* α-cristobalite SiO2(101) with 4.9 F per nm², then modified (O replaced by 2 F: 3.7 per nm²), recoil ejection of OSiF3 from the surface, 13.1 eV of recoil energy imparted along the outward normal to the entire OSiF3 moiety, attached via 1 O–Si bond with its O lying 2.54 Å beneath the topmost atom, 1.63 nm² simulation cell, 0 K, single run: r²SCAN molecular dynamics instantaneous restoring force experienced by the OSiF3 moiety at time 11.96 fs 5.33 eV/Å, instantaneous restoring force experienced by the OSiF3 moiety at time 22.94 fs 5.77 eV/Å, instantaneous restoring force experienced by the OSiF3 moiety at time 37.41 fs 5.82 eV/Å, instantaneous restoring force experienced by the OSiF3 moiety at time 53.76 fs 4.56 eV/Å, instantaneous restoring force experienced by the OSiF3 moiety at time 80.18 fs 0.40 eV/Å, instantaneous restoring force experienced by the OSiF3 moiety at time 106.7 fs 0.07 eV/Å